orthorhombic WY2O6 [P2_12_12_1], (0 1 1) slab, terminated by a half-occupied layer of O over a half-occupied layer of O and WO
functional: r2SCAN
out-of-plane displacement of outer oxygen atoms (positive away from the slab centre): -0.43 Å

orthorhombic NiSO4 [Cmcm], (1 1 0) slab, terminated by a half-occupied layer of Ni over O
functional: r2SCAN+U
surface energy: 0.96 J/m^2

orthorhombic SrAlO4B [Pccn], (1 1 0) slab, terminated by O over O and Al, from the bulk band edges
functional: r2SCAN
E_vac − E_VBM: 7.43 eV

GdP5 [P21/m], (10-1) surface, ending in 2 P over GdP2, from the bulk band edges
functional: r2SCAN
E_vac − E_VBM: 5.48 eV

zinc-blende GaAs [F-43m], Mo_i defect
functional: DD-RSH-CAM
E_ZPL (hole capture, initial charge 0): 0.98 eV
reorganization energy for hole capture by the q = 0 defect: 0.18 eV
average vibrational quantum for hole capture by a center of charge 0: 25 meV
lower bound on the Huang–Rhys factor S for hole capture in charge state 0: 7.1
classical activation barrier to radiationless hole capture at a centre of charge 0: 0.90 eV
PL peak position for radiative hole capture by the 0 charge state: 0.80 eV

tetragonal InNi2Sc2 [P4/mbm], (1 1 0) slab, terminated by 2 In over Sc
functional: r2SCAN
electron work function: 4.37 eV

tetragonal MoAl2O6 [P4_2/mnm], H_i defect
functional: r2SCAN with HSE06 band edges
remark: further charges may be stable
E_ZPL (hole capture, initial charge 0): 1.75 eV
reorganization energy for hole capture by the q = 0 defect: 0.85 eV
average vibrational quantum for hole capture by a center of charge 0: 80 meV
lower bound on the Huang–Rhys factor S for hole capture in charge state 0: 10.7
classical activation barrier to radiationless hole capture at a centre of charge 0: 0.24 eV
PL peak position for radiative hole capture by the 0 charge state: 0.90 eV

cubic FeKCs2F6 [Fm-3m], (1 1 0) slab, terminated by 2 F over Cs2KFeF2, from the bulk band edges
functional: r2SCAN+U
electron affinity (EA): 3.26 eV

orthorhombic GeSbS [Pnna]
functional: r2SCAN+rVV10
single-layer electron affinity: 3.61 eV
vertical distance between the top and bottom atoms of a layer: 3.55 Å
interlayer spacing in the crystal: 6.29 Å
closest interlayer contact distance: 3.71 Å

alpha-Al2O3, Ru_Al defect
functional: r2SCAN with HSE06 band edges
remark: further charges may be stable
(+/2+) CTL above the VBM: 1.82 eV
(+/2+) CTL below the CBM: 6.27 eV
(0/+) CTL above the VBM: 3.03 eV
(0/+) CTL below the CBM: 5.07 eV
(-/0) CTL above the VBM: 4.59 eV
(-/0) CTL below the CBM: 3.50 eV

tetragonal Zr4GeP [P4/mcc], (0 0 1) slab, terminated by 4 Zr over GeP
functional: r2SCAN
electron work function: 4.14 eV

Co0.75Mg0.25F2 [P42/mnm], random alloy
functional: r2SCAN+U
mixing energy: 2.1 meV/atom
enthalpic interaction parameter: 0.034 eV per shared site
theoretical density: 4.25 g cm⁻³
excess volume relative to Vegard's law: 0.1 %